DFT results

compound	symmetry	case	method	remark	result
Ir	Fm-3m	pair of hydrogen and nitrogen interstitials, 108-site supercell	RPBE on rescaled r2SCAN geometries	not checked against measurements	maximum binding energy among the configurations examined (attraction positive) 0.067 eV
Ru	P63/mmc	Al-S pair (Al on Ru's site and S on Ru's site), 96-site supercell, 3.73 Å apart, on lattice sites 4.27 Å apart, sharing 3 host neighbours	r²SCAN	this method missed its lab check on indium's pairs in Cu and Ag; the interaction reaches far, so further shells and periodic images may matter	binding energy (positive for attraction) -0.086 eV